Ag₂ZrTe₃ (P2₁/m, no. 11) by r²SCAN+rVV10 => average atomic basin volume of silver from Bader analysis 20.8 Å³, average atomic basin volume of zirconium from Bader analysis 15.4 Å³, average atomic basin volume of tellurium from Bader analysis 38.2 Å³
Sr₂BiIrO₆ (R3̄, no. 148) by r2SCAN meta-GGA => average atomic basin volume of strontium from Bader analysis 16.7 Å³, average atomic basin volume of bismuth from Bader analysis 16.6 Å³, average atomic basin volume of iridium from Bader analysis 11.4 Å³, average atomic basin volume of oxygen from Bader analysis 13.6 Å³
Ca₅Sn₂Te₂ (Cmce, no. 64) by r²SCAN+rVV10 => average atomic basin volume of calcium from Bader analysis 15.6 Å³, average atomic basin volume of tin from Bader analysis 46.8 Å³, average atomic basin volume of tellurium from Bader analysis 50.5 Å³
Ca₄MgGa₃ (P4/mmm, no. 123) by r2SCAN meta-GGA => average atomic basin volume of calcium from Bader analysis 15.5 Å³, average atomic basin volume of magnesium from Bader analysis 27.4 Å³, average atomic basin volume of gallium from Bader analysis 38.2 Å³
ScPt2Cu (Pmmm) by r2SCAN meta-GGA => average atomic basin volume of scandium from Bader analysis 9.4 Å³, average atomic basin volume of platinum from Bader analysis 20.2 Å³, average atomic basin volume of copper from Bader analysis 11.3 Å³
Sc₃RhZn₃Ge₂ (P6̄2m, no. 189) by r2SCAN meta-GGA => average atomic basin volume of scandium from Bader analysis 11.6 Å³, average atomic basin volume of rhodium from Bader analysis 22.4 Å³, average atomic basin volume of zinc from Bader analysis 15.4 Å³, average atomic basin volume of germanium from Bader analysis 25.2 Å³
Ca₅Au₄Zn (P4/mmm, no. 123) by r2SCAN meta-GGA => average atomic basin volume of calcium from Bader analysis 14.1 Å³, average atomic basin volume of gold from Bader analysis 33.5 Å³, average atomic basin volume of zinc from Bader analysis 31.7 Å³
SrAgScSe3 (C2/m) by r2SCAN meta-GGA => average atomic basin volume of silver from Bader analysis 21.2 Å³, average atomic basin volume of strontium from Bader analysis 19.3 Å³, average atomic basin volume of scandium from Bader analysis 11.2 Å³, average atomic basin volume of selenium from Bader analysis 32.0 Å³
K2SeS3 (P21/c) by r²SCAN+rVV10 => average atomic basin volume of potassium from Bader analysis 21.9 Å³, average atomic basin volume of selenium from Bader analysis 24.3 Å³, average atomic basin volume of sulfur from Bader analysis 37.2 Å³
MnNiRh₁₄ (P4/mmm, no. 123) by r2SCAN meta-GGA => average atomic basin volume of manganese from Bader analysis 9.8 Å³, average atomic basin volume of nickel from Bader analysis 10.5 Å³, average atomic basin volume of rhodium from Bader analysis 14.1 Å³
BaMg2Ir2 (I4/mmm) by r2SCAN meta-GGA => average atomic basin volume of barium from Bader analysis 25.0 Å³, average atomic basin volume of magnesium from Bader analysis 6.7 Å³, average atomic basin volume of iridium from Bader analysis 36.2 Å³
CsRb₃O₂ (Pn3̄m, no. 224) by r²SCAN+rVV10 => average atomic basin volume of cesium from Bader analysis 34.2 Å³, average atomic basin volume of rubidium from Bader analysis 26.4 Å³, average atomic basin volume of oxygen from Bader analysis 21.3 Å³
LiNbO₃ (C2/c, no. 15) by r2SCAN meta-GGA => average atomic basin volume of lithium from Bader analysis 3.2 Å³, average atomic basin volume of niobium from Bader analysis 9.2 Å³, average atomic basin volume of oxygen from Bader analysis 15.9 Å³
SrTiN₂ (P4/nmm, no. 129) by r2SCAN meta-GGA => average atomic basin volume of strontium from Bader analysis 17.5 Å³, average atomic basin volume of titanium from Bader analysis 7.9 Å³, average atomic basin volume of nitrogen from Bader analysis 16.3 Å³
Ag₃Al₂F₉ (R3̄c, no. 167) by r2SCAN meta-GGA => average atomic basin volume of silver from Bader analysis 18.0 Å³, average atomic basin volume of aluminum from Bader analysis 3.0 Å³, average atomic basin volume of fluorine from Bader analysis 12.2 Å³
La₆PtAs₂ (P6̄2m, no. 189) by r²SCAN+rVV10 => average atomic basin volume of lanthanum from Bader analysis 26.5 Å³, average atomic basin volume of platinum from Bader analysis 31.6 Å³, average atomic basin volume of arsenic from Bader analysis 31.9 Å³
BiSe₂ (C2/m, no. 12) by r²SCAN+rVV10 => average atomic basin volume of bismuth from Bader analysis 24.9 Å³, average atomic basin volume of selenium from Bader analysis 29.3 Å³
TiNi₉Si₂ (P4/mmm, no. 123) by r2SCAN meta-GGA => average atomic basin volume of titanium from Bader analysis 8.7 Å³, average atomic basin volume of nickel from Bader analysis 10.9 Å³, average atomic basin volume of silicon from Bader analysis 10.9 Å³
SbF5 (C2/c) by r²SCAN+rVV10 => average atomic basin volume of antimony from Bader analysis 8.4 Å³, average atomic basin volume of fluorine from Bader analysis 14.4 Å³
Cs₂Pd₃ThS₆ (Fmmm, no. 69) by r²SCAN+rVV10 => average atomic basin volume of cesium from Bader analysis 36.7 Å³, average atomic basin volume of palladium from Bader analysis 20.0 Å³, average atomic basin volume of thorium from Bader analysis 20.5 Å³, average atomic basin volume of sulfur from Bader analysis 27.6 Å³
Ti4C2PS (P-6m2) by r2SCAN meta-GGA => average atomic basin volume of titanium from Bader analysis 8.7 Å³, average atomic basin volume of carbon from Bader analysis 13.6 Å³, average atomic basin volume of phosphorus from Bader analysis 19.5 Å³, average atomic basin volume of sulfur from Bader analysis 19.0 Å³
Ti₈O₁₃ (R3̄, no. 148) by r²SCAN+U => average atomic basin volume of titanium from Bader analysis 8.1 Å³, average atomic basin volume of oxygen from Bader analysis 14.1 Å³
Pd₂Pt₅Zn₂ (C2/m, no. 12) by r2SCAN meta-GGA => average atomic basin volume of palladium from Bader analysis 14.2 Å³, average atomic basin volume of platinum from Bader analysis 16.9 Å³, average atomic basin volume of zinc from Bader analysis 10.1 Å³
Cs₂CuCdBr₅ (Cmc2₁, no. 36) by r²SCAN+rVV10 => average atomic basin volume of cesium from Bader analysis 37.3 Å³, average atomic basin volume of copper from Bader analysis 16.4 Å³, average atomic basin volume of cadmium from Bader analysis 17.5 Å³, average atomic basin volume of bromine from Bader analysis 38.2 Å³
HgFeO₃ (P2₁/m, no. 11) by r²SCAN+U+rVV10 => average atomic basin volume of mercury from Bader analysis 19.2 Å³, average atomic basin volume of iron from Bader analysis 8.4 Å³, average atomic basin volume of oxygen from Bader analysis 13.6 Å³
SrAu₂Sb₂ (P2₁/m, no. 11) by r²SCAN+rVV10 => average atomic basin volume of strontium from Bader analysis 20.3 Å³, average atomic basin volume of gold from Bader analysis 26.2 Å³, average atomic basin volume of antimony from Bader analysis 27.1 Å³
Ti₃Rh₂Zn₃ (P6̄2m, no. 189) by r2SCAN meta-GGA => average atomic basin volume of titanium from Bader analysis 10.4 Å³, average atomic basin volume of rhodium from Bader analysis 20.4 Å³, average atomic basin volume of zinc from Bader analysis 17.1 Å³
MgPd5Al2 (Pbam) by r2SCAN meta-GGA => average atomic basin volume of magnesium from Bader analysis 5.0 Å³, average atomic basin volume of palladium from Bader analysis 19.3 Å³, average atomic basin volume of aluminum from Bader analysis 7.5 Å³
La5Ru3 (P-1) by r2SCAN meta-GGA => average atomic basin volume of lanthanum from Bader analysis 25.7 Å³, average atomic basin volume of ruthenium from Bader analysis 29.0 Å³
Fr2NaMoF6 (Fm-3m) by r²SCAN+U => average atomic basin volume of francium from Bader analysis 34.6 Å³, average atomic basin volume of sodium from Bader analysis 8.8 Å³, average atomic basin volume of molybdenum from Bader analysis 12.4 Å³, average atomic basin volume of fluorine from Bader analysis 15.1 Å³
LaYAl2 (Imm2) by r2SCAN meta-GGA => average atomic basin volume of lanthanum from Bader analysis 26.0 Å³, average atomic basin volume of yttrium from Bader analysis 19.5 Å³, average atomic basin volume of aluminum from Bader analysis 28.6 Å³
MgZr₃Rh₄ (R3̄m, no. 166) by r2SCAN meta-GGA => average atomic basin volume of magnesium from Bader analysis 5.6 Å³, average atomic basin volume of zirconium from Bader analysis 13.2 Å³, average atomic basin volume of rhodium from Bader analysis 23.0 Å³